According to DFT (LDA), rhombohedral Ga₅N₄P in No. 160 has a density of states within about 0.2 eV of the Fermi energy of 0.051 states/eV per atom.
At the PET-OMat-S (machine-learned potential) level, orthorhombic Hf₂NiPdRh₄ in No. 65 shows a lowest zone-center optical phonon frequency (negative if imaginary) of 88.64 cm⁻¹.
At the DFT-r2SCAN level, tetragonal GaInY₂ in No. 123 shows an E_form of -0.64 eV atom⁻¹.
At the PET-MAD-S 1.6 (machine-learned potential) level, hexagonal GaInY in No. 189 shows a volume of 22.9 Å³/atom.
According to DFT-PBEsol, sigma-phase AlTa₂ (+3.6% biaxial strain in (110), no Poisson relaxation) has a density of states within about 0.4 eV of the Fermi energy of 0.673 states/eV per atom, a total energy per atom referenced to zero strain of 53.91 meV atom⁻¹ and a mean in-plane stress σ_∥ (positive = tensile) of 13.24 GPa.
At the DFT-r2SCAN level, cubic HgZnZr₆ in No. 200 shows a volume of 21.2 Å³/atom.
At the DFT-PBEsol level, rhombohedral Be₂Mg₃Se₂Te₃ in No. 160 (-1% (0001) biaxial strain) shows an electron effective mass m* of 0.21 mₑ.
According to DFT-r2SCAN, orthorhombic CaIrMg₂ in No. 63 has a lattice constant a of 4.243 angstrom, a unit-cell edge length b of 10.38 angstrom, a c-axis length of 8.006 angstrom, a density ρ of 5.290 g/cm^3 and a ⟨d_NN⟩ of 2.781 angstrom.